Calculated properties

N_O point defect close to the interface of amorphous HfO<sub>2</sub> on amorphous InGaZn<sub>4</sub>O<sub>7</sub>, mixed Ga/Zn coordination (1 Ga, 3 Zn), 2.9 Å inside a-InGaZn<sub>4</sub>O<sub>7</sub> from interface 2 | DFT-r2SCAN (remark: one site in one model; a metastable level in HSE06; the glass itself may hold the carrier; includes a wider rearrangement of the stack; not converged with the cell's size; its depth differs with its charge; the same calculation in HSE06 missed its lab check) | (+2/+1) charge transition level above the VBM of amorphous InGaZn<sub>4</sub>O<sub>7</sub>: 1.11 eV | (+1/0) charge transition level above the VBM of amorphous InGaZn<sub>4</sub>O<sub>7</sub>: 1.29 eV
reaction Co(Me-amd)2(g) + 8 H2O(g) → Co(s) + 4 CO2(g) + 4 HCN(g) + 15 H2(g), Me-amd: N,N'-dimethylacetamidinate | ωB97M(2) with measured sublimation enthalpies (remark: the same calculation in ωB97M-V missed its lab check) | ΔH_298K for the reaction: 7.92 eV
Au substituting for Ti in amorphous TiB<sub>2</sub>, arithmetic mean over sites | RPBE on r2SCAN geometries (remark: not checked against measurements; a learned potential made the glass) | substitution energy with bulk Au and bulk Ti as reference states: 3.05 eV
CHCHCCHC adsorbed on Al-terminated NiAl(100) | rev-vdW-DF2 | shortest C-Al distance (adsorbate C, surface Al): 1.95 Å | longest C-C bond length in the adsorbate: 1.44 Å | largest C-H bond length inside the adsorbate: 1.11 Å